Calculated properties

r2SCAN+rVV10 gives the reaction Ge-O + NH3 → Ge-NH2 + H-O of one molecule with one Ge-O bond in GeO₂ with an amorphous structure (at one 1.76 Å bond picked as typical, with the attacked Ge bonded to O at 1.76, O at 1.76, O at 1.76 and O at 1.77 Å, and the leaving O to 2 Ge at an angle of 126° to the bond, at the transition state) (remark: a learned potential made the glass; the highest of 2 saddles; a higher saddle may lie on the way) a Bader charge on Ge at the site of attack of 2.38 e, a net Bader charge on the departing O of -1.24 e, a Bader charge on the N atom of the molecule of -1.36 e and a net atomic charge of the transferred H from Bader analysis of 0.58 e.
r2SCAN+rVV10 gives the reaction Ge-S + NH3 → Ge-NH2 + H-S of one molecule with one Ge-S bond in GeS₂ with an amorphous structure (transition state for one 2.14 Å Ge–S bond chosen for a low TS energy, attacked Ge bonded to 3 S, leaving S bonded to 2 Ge with a bond angle of 100°) (remark: a learned potential made the glass; the attacked bond doesn't fully break) a Bader charge on Ge at the site of attack of 1.55 e, a net Bader charge on the departing S of -0.60 e, a Bader charge on the N atom of the molecule of -1.34 e and a net atomic charge of the transferred H from Bader analysis of 0.31 e.